{"formula": "Au2B2SeS3", "sg": "C2", "xc": "r²SCAN", "hole effective mass mh* at 6° from [100] [m_e]": 0.47, "effective hole mass along a direction tilted 6° from the normal to the a–b plane [m_e]": 0.74, "b-axis hole mass mh,b [m_e]": 1.1}
{"formula": "ZnFeF5·2H2O", "sg": "Imma", "xc": "r2SCAN+U", "m*h,∥c [m_e]": 1.9, "b-axis hole mass mh,b [m_e]": 3.3, "m*h,a [m_e]": 9.6}